Calculated properties

Mg2CdZn3Se6 in P31m, #157; HSE06 (remark: doubtful: it includes the strain energy of another functional's geometry); ΔE_mix vs. P3m1 MgZnSe2 and P3m1 CdZnSe2 -0.585 meV per atom